First-principles data

Ni5AuAgIn5 in Cm, monoclinic | r2SCAN+rVV10 | density of states within about 0.4 eV of the Fermi level: 0.460 states/eV per atom
Hf3Zr4CN6 in P1, triclinic | r2SCAN meta-GGA | density of states within about 0.4 eV of the Fermi level: 0.286 states/eV per atom
Rb2NbCl6 in Fm-3m, cubic, bromine replacing chlorine, substituted fraction x = 1/24 | SOGGA | density of states within about 0.4 eV of the Fermi level: 0.791 states/eV per atom
Ca2Au4InAl3 in P-4m2, tetragonal, neutral calcium self-interstitial, 30 atoms per supercell | HSE06 hybrid DFT | density of states within about 0.4 eV of the Fermi level: 0.346 states/eV per atom
Mg3ScZr2 in C2/m, monoclinic, neutral missing magnesium atom (next to 6 Mg, 4 Sc and 2 Zr), 36 atoms per supercell | r2SCAN+D3(BJ) | density of states within about 0.4 eV of the Fermi level: 0.888 states/eV per atom
Sc2Ir3In2 in Cm, monoclinic | HSE06 hybrid DFT | density of states within about 0.4 eV of the Fermi level: 0.473 states/eV per atom
Ti3Pt in Pm-3n, cubic, cadmium replacing titanium, 4.17% Cd-doped | HSE06 hybrid DFT | density of states within about 0.4 eV of the Fermi level: 0.741 states/eV per atom
IrNi5 in Amm2, orthorhombic, neutral missing nickel atom (site 3 of 5), 36 atoms per supercell | DFT (PBEsol) | density of states within about 0.4 eV of the Fermi level: 1.603 states/eV per atom | spin polarisation near the Fermi level: -43.76 % | net spin moment of the cell: 20.59 μB | largest spin moment on one atom: 0.816 μB